DFT results

ordered W₀.₅Mo₀.₅S₁.₅Se₀.₅ (space group P3m1), +3.6% strain along the [0001] axis, no transverse cell relaxation
functional: GFN1-xTB (tight binding)
remark: doubtful: it relaxed to a cell whose proportions differ from the given one's by over 8%; without LO-TO splitting
highest zone-center phonon frequency: 418 cm-1

Ca₃ZnO₄ (space group Cmmm)
functional: r2SCAN+D3(BJ)-ATM
remark: without LO-TO splitting
highest zone-center phonon frequency: 533 cm-1

Cr₂Pt (space group Fd3̄m)
functional: AM05
remark: without LO-TO splitting
highest zone-center phonon frequency: 295 cm-1

ordered HgS₀.₂₅Se₀.₂₅Te₀.₅ (space group Amm2)
functional: DFT (LDA)
remark: without LO-TO splitting
highest zone-center phonon frequency: 237 cm-1

SrPtO₃ (space group Imma), (100) plane strained biaxially by +2%
functional: hybrid DFT (HSE06)
remark: without LO-TO splitting
highest zone-center phonon frequency: 687 cm-1

Ni3In2Ge (space group P6/mmm), -0.8% biaxial strain in the (11-20) plane
functional: DFT-PBEsol
remark: without LO-TO splitting
highest zone-center phonon frequency: 311 cm-1

cubic Hf3N4 (space group I-43d), -1.5% uniaxial strain along [110]
functional: PET-MAD-S 1.6 (machine-learned potential)
remark: without LO-TO splitting
highest zone-center phonon frequency: 674 cm-1

Cs2AcLaTeS3 (space group Pm)
functional: DFT-PBEsol
remark: without LO-TO splitting
highest zone-center phonon frequency: 225 cm-1